| Crystal | Space group | System | Method | Remark | Ionisation energy [eV] | experiment |
|---|---|---|---|---|---|---|
| wurtzite CdSe | P63mc | (10-10) surface, 3.8 Å film | DFT-PBE | - | 5.63 | CdSe (wurtzite, P63mc): ionisation energy = 6.62 eV (photothreshold) |
| monoclinic HZO(010) slab | Pc | 10.5-Å-thick slab | DFT-PBEsol | doubtful: the cells may differ in a second way, such as a distortion that only some of them made, so their differences needn't come from the stated change | 7.24 | - |
| 2H-silicon carbide(10$\bar{1}$0) slab | - | H-passivated thin film, t = 5.3 Å | HSE06@PBE | - | 5.70 | - |
| tetragonal AgO$_{4}$I(001) slab | I4$_{1}$/a | 5.8-Å-thick slab | DFT-r2SCAN | - | 7.33 | - |
| SnPtSeS$_{3}$ | - | freestanding sheet | WC | doubtful | 5.82 | - |
| zinc-blende AlAs | F-43m | (110) surface, 16.2 Å film | DFT-PBE | - | 5.32 | AlAs (F-43m): ionisation energy = 6 eV |
| rhombohedral SnSb$_{2}$Te$_{4}$ | R$\bar{3}$m | freestanding sheet, number of layers: 2 | DFT-HSE06 | - | 4.84 | - |
| monoclinic zirconium titanate(010) slab | P2$_{1}$/m | 7.7-Å-thick slab | DFT-PBEsol | - | 7.42 | - |
| ScAlN2 | R-3m | (11-20) surface, 9.2 Å film | SCAN | - | 3.94 | - |
| rhombohedral K$_{5}$Cl$_{4}$Br(11$\bar{2}$0) slab | R$\bar{3}$m | 9.1-Å-thick slab | DFT-PBEsol | - | 5.63 | - |
| trigonal ScGaN$_{2}$(11$\bar{2}$0) slab | P3m1 | 5.0-Å-thick slab | DFT-PBEsol | - | 4.48 | - |
| tetragonal LiSbO$_{2}$ | P4mm | freestanding sheet, 1 ML | r2SCAN+rVV10 | doubtful | 4.89 | - |
| monoclinic WMoS$_{3}$Se | Cm | freestanding sheet, number of layers: 2 | vdW-DF-cx | doubtful | 5.76 | - |
| orthorhombic GeSi$_{3}$(100) slab | Pmn2$_{1}$ | H-passivated thin film, t = 3.9 Å | DFT-PBEsol | - | 5.01 | - |
| corundum-type indium oxide(0001) slab | - | 9.7-Å-thick slab | HSE06@PBE | - | 7.71 | In2O3 (Ia-3): ionisation energy = 8.15 eV |
| cadmium silicon phosphide | - | (11$\bar{2}$0)-oriented slab, thickness t ≈ 8 Å (ordered-cell indices), Sb substitution at the outermost P sites | AM05 | - | 4.61 | - |
| BiSb3SeTe5 | Cm | (010) surface, 8.5 Å film | DFT-PBE | - | 4.93 | - |
| orthorhombic CdAs(001) slab | Pbca | 8.2-Å-thick slab | DFT-PBE | - | 4.54 | - |
| InS | C2/m | sheet, 3 layers | PBEsol+D3(BJ) | - | 5.76 | - |
| SnPt$_{2}$S$_{2}$TeSe$_{3}$ | - | freestanding sheet | DFT (LDA) | doubtful | 5.81 | - |
| SiO2 | - | (0001) film, about 9 Å thick, with Se for the outermost O | DFT-PBEsol | - | 6.46 | - |
| tetradymite-type Bi$_{2}$Te$_{2}$Se | R$\bar{3}$m | freestanding sheet, number of layers: 3 | DFT-r2SCAN | - | 5.29 | - |
| B1 lead sulfide(110) slab | - | 4.3-Å-thick slab | DFT-r2SCAN | - | 5.02 | PbS (Fm-3m): ionisation energy = 5 eV (photoemission threshold) |
| vacancy-ordered double perovskite Rb2PdCl6 | Fm-3m | (111) surface, 22.8 Å film | DFT-r2SCAN | - | 7.00 | - |
| GeS2 | P3221 | (0001) surface, 9.2 Å film | DFT (LDA) | - | 6.77 | - |
| trigonal Ga$_{2}$AlP$_{2}$As(11$\bar{2}$0) slab | P3m1 | 5.9-Å-thick slab | HSE06@PBE | - | 5.81 | - |
| hexagonal-diamond germanium(0001) slab | - | H-passivated thin film, t = 6.6 Å | DFT-PBEsol | - | 4.48 | - |
| InGaO$_{3}$ II(10$\bar{1}$0) slab | - | 8.6-Å-thick slab | DFT-PBE | - | 6.04 | - |
| trigonal InGaS$_{2}$ | P$\bar{3}$m1 | freestanding sheet, number of layers: 2 | HSEsol | - | 6.79 | - |
| orthorhombic CsCNS(100) slab | Pnma | 7.9-Å-thick slab | DFT-PBEsol | - | 5.47 | - |
| SnGeSb4Te8 | C2/m | sheet, 2 layers | DFT (LDA) | - | 4.85 | - |
| FeB-type lanthanum monosilicide(010) slab | - | 4.0-Å-thick slab | DFT-r2SCAN | - | 2.64 | - |